## triclinic P2S6V (P1, triclinic)
r2SCAN+rVV10 results
elastic constant (C24): 0.1 GPa
elastic constant (C25): -2.2 GPa
elastic constant (C26): -0.4 GPa
elastic constant (C34): 0.1 GPa
elastic constant (C35): 0.5 GPa
elastic constant (C36): -0.1 GPa

## rhombohedral HfNb2Ti4 (R-3m, rhombohedral)
r²SCAN results
remark: metallic, and in good metals electrons carry most of the heat
bulk over shear modulus: 4.63
longitudinal sound speed: 4.55 km/s
transverse sound speed: 1.86 km/s
mean sound speed: 2.11 km/s
Debye temperature: 238 K
minimum lattice thermal conductivity: 0.66 W/(m K)

## orthorhombic CTeTi3 (Cmcm, orthorhombic)
r²SCAN results
unscreened plasma energy of free electrons: 2.18 eV
least unscreened plasma energy over polarisations: 1.59 eV
lowest plasmon: 18.62 eV
plasmonic quality −ε1/ε2 at 633 nm: 0.01
sunlight absorbed by an opaque piece: 46 %
daylight through a 10 nm film: 31 %

## monoclinic CuS3SnY (P21/m, monoclinic)
r²SCAN results
elastic constant (C11): 85.5 GPa
elastic constant (C12): 14.7 GPa
elastic constant (C13): 28.0 GPa
elastic constant (C22): 99.4 GPa
elastic constant (C23): 28.1 GPa
elastic constant (C33): 68.5 GPa

## C5H4O2N2 (P21)
r2SCAN+rVV10 results
gap slope with pressure: -23.5 meV/GPa
calculated gap slope with log volume: 0.35 eV
calculated least direct gap slope with log volume: 0.47 eV
hydrostatic bulk modulus: 15.0 GPa

## tetragonal Ga3La2MnPt4 (P-4m2, tetragonal)
r²SCAN results
states at the Fermi level: 0.64 per eV per atom

## Ca2GaGe3 (Fmmm)
r²SCAN results
interband ε2 (0.5 eV): 51
interband ε2 (0.75 eV): 34
interband ε2 (1 eV): 23
interband ε2 (1.25 eV): 16
interband ε2 (1.5 eV): 13
interband ε2 (2 eV): 13

## tetragonal In5Mg8Sn (I-4, tetragonal)
r²SCAN results
resistivity times mean free path along worst axis: 20.0 ×10⁻¹⁶ Ω m²

## ScTi2Al4 (I4/mmm)
r²SCAN results
energy of formation: -0.5 eV per atom

## Hf3NiPd2GaAl2 (Amm2)
r²SCAN results
shear modulus: 76.7 GPa
Young's modulus: 198 GPa
Poisson ratio: 0.29
density: 10.3 g/cm³
hydrostatic bulk modulus: 157 GPa
universal anisotropy index: 0.55

## Hf4GaPN2 (P-6m2)
r²SCAN results
reflectance (450 nm): 52 %
reflectance (550 nm): 52 %
reflectance (633 nm): 52 %
reflectance (650 nm): 53 %

## monoclinic Cl4LiMnTl (P21/m, monoclinic)
r2SCAN+U+rVV10 results
electron density of states mass: 2.4 m_e
effective density of conduction states at 300 K: 9.3e+19 per cm³
distance to the next conduction band of its spin: 0.04 eV
hole mass: 3.0 m_e
hole density of states mass: 4.7 m_e
effective density of valence states at 300 K: 2.5e+20 per cm³